Simulation summary

Q: What does r2SCAN+rVV10 give for KBiMgSe3 (space group P21/m)?
A: The electrons per atom (filled shells, K 3p) is 6.0, the band centre from the valence band top (filled shells, K 3p) is -13.27 eV, the electrons per atom (filled shells, Bi 6s) is 2.0, the band centre from the valence band top (filled shells, Bi 6s) is -9.80 eV, the electrons per atom (filled shells, Bi 6p) is 2.3 and the electrons per atom (filled shells, Se 4p) is 5.0.

Q: What does r2SCAN give for orthorhombic NbNiRuPt (space group Pmmm)?
A: The electrons per atom (filled shells, Pt 5d) is 8.8 and the band centre from the Fermi level (filled shells, Pt 5d) is -4.30 eV.

Task: estimate the r2SCAN result for Hf5Fe4Rh (space group P4/mmm).
Answer: electrons per atom (filled shells, Hf 5d) 3.1, band centre from the Fermi level (filled shells, Hf 5d) -2.52 eV, electrons per atom (filled shells, Fe 3d) 6.9, band centre from the Fermi level (filled shells, Fe 3d) -1.67 eV, electrons per atom (filled shells, Rh 4d) 8.3 and band centre from the Fermi level (filled shells, Rh 4d) -3.49 eV

Task: estimate the r2SCAN+rVV10 result for monoclinic Ca$_2$YHfSb$_4$ (space group P2/m).
Answer: electrons per atom (filled shells, Y 4d) 2.0, electrons per atom (filled shells, Hf 5d) 2.8, electrons per atom (filled shells, Sb 5s) 1.6, band centre from the Fermi level (filled shells, Sb 5s) -8.64 eV, electrons per atom (filled shells, Sb 5p) 4.2 and band centre from the Fermi level (filled shells, Sb 5p) -1.73 eV

Q: What does r2SCAN give for BaAsF5 (space group P-1)?
A: The electrons per atom (filled shells, Ba 5p) is 6.0, the band centre from the valence band top (filled shells, Ba 5p) is -9.35 eV, the electrons per atom (filled shells, As 4s) is 1.6, the band centre from the valence band top (filled shells, As 4s) is -6.19 eV, the electrons per atom (filled shells, As 4p) is 1.3 and the band centre from the valence band top (filled shells, As 4p) is -4.07 eV.

Q: What does r2SCAN+rVV10 give for ZrWMoO8 (space group P3m1)?
A: The electrons per atom (filled shells, O 2p) is 4.8 and the band centre from the valence band top (filled shells, O 2p) is -1.90 eV.

Q: What does r2SCAN+rVV10 give for triclinic C$_{24}$H$_{20}$N$_2$O$_{10}$Pb$_2$ (space group P$\bar{1}$)?
A: The electrons per atom (filled shells, N 2p) is 3.6, the band centre from the valence band top (filled shells, N 2p) is -2.86 eV, the electrons per atom (filled shells, H 1s) is 0.6, the band centre from the valence band top (filled shells, H 1s) is -4.96 eV, the electrons per atom (filled shells, Pb 6s) is 1.9 and the band centre from the valence band top (filled shells, Pb 6s) is -5.33 eV.

Task: estimate the r2SCAN+rVV10 result for monoclinic LaBi$_5$O$_9$ (space group Cm).
Answer: electrons per atom (filled shells, La 5d) 1.1, band centre from the valence band top (filled shells, La 5d) -3.20 eV, electrons per atom (filled shells, La 4f) 0.2, band centre from the valence band top (filled shells, La 4f) -2.07 eV, electrons per atom (filled shells, Bi 6s) 1.7 and band centre from the valence band top (filled shells, Bi 6s) -8.71 eV

Q: What does r2SCAN give for hexagonal HoMn$_2$ (space group P6$_3$/mmc)?
A: The electrons per atom (filled shells, Ho 5d) is 2.4, the band centre from the Fermi level (filled shells, Ho 5d) is -1.69 eV, the electrons per atom (filled shells, Mn 3d) is 5.5 and the band centre from the Fermi level (filled shells, Mn 3d) is -3.24 eV.

Task: estimate the r2SCAN+rVV10 result for CsCuScCl5 (space group C2/c).
Answer: electrons per atom (filled shells, Cs 5p) 6.0, band centre from the valence band top (filled shells, Cs 5p) -7.74 eV, electrons per atom (filled shells, Cu 3d) 9.8, band centre from the valence band top (filled shells, Cu 3d) -0.44 eV, electrons per atom (filled shells, Sc 3d) 1.5 and electrons per atom (filled shells, Cl 3p) 5.6

Task: estimate the r2SCAN+rVV10 result for tetragonal Cs$_5$P$_2$I (space group I4/mcm).
Answer: electrons per atom (filled shells, Cs 5p) 5.9, band centre from the valence band top (filled shells, Cs 5p) -10.49 eV, electrons per atom (filled shells, P 3p) 4.4, band centre from the valence band top (filled shells, P 3p) -1.54 eV, electrons per atom (filled shells, I 5p) 5.7 and band centre from the valence band top (filled shells, I 5p) -4.78 eV

Q: What does r2SCAN give for tetragonal Ba$_3$LaO$_4$ (space group I4/mmm)?
A: The electrons per atom (filled shells, O 2p) is 5.1 and the band centre from the Fermi level (filled shells, O 2p) is -4.35 eV.

Q: What does r2SCAN+rVV10 give for triclinic C$_{14}$H$_{14}$Mn$_2$N$_2$O$_{16}$P$_2$ (space group P$\bar{1}$)?
A: The electrons per atom (filled shells, N 2p) is 2.9, the band centre from the valence band top (filled shells, N 2p) is -7.55 eV, the electrons per atom (filled shells, H 1s) is 0.5, the band centre from the valence band top (filled shells, H 1s) is -8.03 eV, the electrons per atom (filled shells, Mn 3d) is 5.2 and the band centre from the valence band top (filled shells, Mn 3d) is -1.58 eV.

Task: estimate the r2SCAN result for orthorhombic WO$_3$ (space group P2$_1$2$_1$2$_1$).
Answer: electrons per atom (filled shells, W 5d) 3.0, band centre from the valence band top (filled shells, W 5d) -4.31 eV, electrons per atom (filled shells, O 2p) 4.8 and band centre from the valence band top (filled shells, O 2p) -2.66 eV

Task: estimate the r2SCAN result for Rb3B6O10Br (space group R3m).
Answer: electrons per atom (filled shells, Rb 4p) 6.0, band centre from the valence band top (filled shells, Rb 4p) -8.40 eV, electrons per atom (filled shells, B 2p) 1.1, band centre from the valence band top (filled shells, B 2p) -5.57 eV, electrons per atom (filled shells, O 2p) 4.9 and band centre from the valence band top (filled shells, O 2p) -3.38 eV

Q: What does r2SCAN give for Y6RhCu5 (space group Cmmm)?
A: The electrons per atom (filled shells, Y 4d) is 2.2, the band centre from the Fermi level (filled shells, Y 4d) is -2.04 eV, the electrons per atom (filled shells, Rh 4d) is 8.4, the band centre from the Fermi level (filled shells, Rh 4d) is -2.42 eV, the electrons per atom (filled shells, Cu 3d) is 9.7 and the band centre from the Fermi level (filled shells, Cu 3d) is -3.15 eV.

Task: estimate the r2SCAN+rVV10 result for tetragonal LaPd$_2$Bi$_2$ (space group P4/nmm).
Answer: electrons per atom (filled shells, Bi 6s) 1.7, band centre from the Fermi level (filled shells, Bi 6s) -11.42 eV, electrons per atom (filled shells, Bi 6p) 3.4 and band centre from the Fermi level (filled shells, Bi 6p) -3.35 eV

Q: What does r2SCAN give for Pd6SnSbTe (space group I4mm)?
A: The electrons per atom (filled shells, Sb 5s) is 1.7, the band centre from the Fermi level (filled shells, Sb 5s) is -9.64 eV, the electrons per atom (filled shells, Sb 5p) is 3.2, the band centre from the Fermi level (filled shells, Sb 5p) is -3.27 eV, the electrons per atom (filled shells, Te 5s) is 1.8 and the band centre from the Fermi level (filled shells, Te 5s) is -12.12 eV.

Q: What does r2SCAN+rVV10 give for hexagonal BiRh$_2$Te$_2$ (space group P6$_3$/mmc)?
A: The electrons per atom (filled shells, Bi 6s) is 1.7, the band centre from the Fermi level (filled shells, Bi 6s) is -11.57 eV, the electrons per atom (filled shells, Bi 6p) is 3.1, the band centre from the Fermi level (filled shells, Bi 6p) is -3.76 eV, the electrons per atom (filled shells, Rh 4d) is 8.4 and the band centre from the Fermi level (filled shells, Rh 4d) is -2.66 eV.

Task: estimate the r2SCAN+rVV10 result for monoclinic Tl$_3$Ca$_2$PaSe$_6$ (space group C2/m).
Answer: electrons per atom (filled shells, Se 4p) 4.7 and band centre from the valence band top (filled shells, Se 4p) -1.93 eV

Q: What does r2SCAN give for cubic PtBiSb (space group P2$_1$3)?
A: The electrons per atom (filled shells, Pt 5d) is 9.0, the band centre from the Fermi level (filled shells, Pt 5d) is -3.73 eV, the electrons per atom (filled shells, Bi 6s) is 1.8, the band centre from the Fermi level (filled shells, Bi 6s) is -11.03 eV, the electrons per atom (filled shells, Bi 6p) is 3.1 and the band centre from the Fermi level (filled shells, Bi 6p) is -3.10 eV.

Task: estimate the r2SCAN result for orthorhombic Fe$_2$NiPd$_6$ (space group Fmmm).
Answer: electrons per atom (filled shells, Fe 3d) 6.4, band centre from the Fermi level (filled shells, Fe 3d) -4.04 eV, electrons per atom (filled shells, Ni 3d) 8.8, band centre from the Fermi level (filled shells, Ni 3d) -1.92 eV, electrons per atom (filled shells, Pd 4d) 9.3 and band centre from the Fermi level (filled shells, Pd 4d) -3.06 eV

Q: What does r2SCAN give for Ca3Cm2Sb3O14 (space group P-1)?
A: The electrons per atom (filled shells, Cm 6d) is 1.2, the band centre from the Fermi level (filled shells, Cm 6d) is -3.40 eV, the electrons per atom (filled shells, Cm 5f) is 7.0, the band centre from the Fermi level (filled shells, Cm 5f) is -1.73 eV, the electrons per atom (filled shells, Sb 5s) is 0.7 and the band centre from the Fermi level (filled shells, Sb 5s) is -8.59 eV.

Task: estimate the r2SCAN+U result for Ba5Sm8Mn4O21 (space group I4/m).
Answer: electrons per atom (filled shells, O 2p) 5.1 and band centre from the valence band top (filled shells, O 2p) -3.19 eV

Q: What does r2SCAN give for orthorhombic SnNb$_2$F$_{11}$ (space group Ibam)?
A: The electrons per atom (filled shells, F 2p) is 5.5 and the band centre from the Fermi level (filled shells, F 2p) is -6.74 eV.

Q: What does r2SCAN give for orthorhombic Ca$_3$Ag$_2$Ga$_2$ (space group Pbcm)?
A: The electrons per atom (filled shells, Ag 4d) is 9.8, the band centre from the Fermi level (filled shells, Ag 4d) is -5.32 eV, the electrons per atom (filled shells, Ga 4s) is 1.6, the band centre from the Fermi level (filled shells, Ga 4s) is -6.15 eV, the electrons per atom (filled shells, Ga 4p) is 3.3 and the band centre from the Fermi level (filled shells, Ga 4p) is -1.66 eV.

Q: What does r2SCAN give for tetragonal ZrNiRu$_2$B (space group P4/mmm)?
A: The electrons per atom (filled shells, Zr 4d) is 2.8, the band centre from the Fermi level (filled shells, Zr 4d) is -2.89 eV, the electrons per atom (filled shells, Ni 3d) is 8.8, the band centre from the Fermi level (filled shells, Ni 3d) is -2.46 eV, the electrons per atom (filled shells, Ru 4d) is 7.4 and the band centre from the Fermi level (filled shells, Ru 4d) is -2.81 eV.

Q: What does r2SCAN+rVV10 give for monoclinic PtTe$_2$I (space group C2/m)?
A: The electrons per atom (filled shells, I 5p) is 5.3 and the band centre from the Fermi level (filled shells, I 5p) is -1.91 eV.

Q: What does r2SCAN give for monoclinic Rb$_2$Au$_2$Sn (space group C2/c)?
A: The electrons per atom (filled shells, Rb 4p) is 6.0, the band centre from the Fermi level (filled shells, Rb 4p) is -12.53 eV, the electrons per atom (filled shells, Au 5d) is 9.8, the band centre from the Fermi level (filled shells, Au 5d) is -4.28 eV, the electrons per atom (filled shells, Sn 5s) is 1.7 and the band centre from the Fermi level (filled shells, Sn 5s) is -7.00 eV.

Task: estimate the r2SCAN result for triclinic Sr$_8$Rh$_2$Pd (space group P$\bar{1}$).
Answer: electrons per atom (filled shells, Rh 4d) 9.0, band centre from the Fermi level (filled shells, Rh 4d) -1.63 eV, electrons per atom (filled shells, Pd 4d) 9.8 and band centre from the Fermi level (filled shells, Pd 4d) -2.87 eV

Task: estimate the r2SCAN result for rhombohedral LaMgAg$_4$Al$_2$ (space group R$\bar{3}$m).
Answer: electrons per atom (filled shells, Al 3p) 2.8 and band centre from the Fermi level (filled shells, Al 3p) -2.60 eV

Q: What does r2SCAN give for monoclinic Zr$_4$Ni$_2$In$_5$ (space group P2/m)?
A: The electrons per atom (filled shells, In 5p) is 2.2 and the band centre from the Fermi level (filled shells, In 5p) is -2.94 eV.